DFT results

MgAgCl3 (space group P-31m), Cu substituting for Mg, 1 in 6
functional: DD-r2SCANH
theoretical electronic gap between occupied and empty levels: 4.073 eV
net magnetic moment of the simulation cell (spin only): 1 μ_B
highest spin magnetic moment among all atomic sites: 0.732 μ_B

Ba₂ZrTiO₆ (space group P4mm), iron substituting for titanium, 1 in 4
functional: GGA-PBEsol
net magnetic moment of the simulation cell (spin only): 4 μ_B
highest spin magnetic moment among all atomic sites: 2.971 μ_B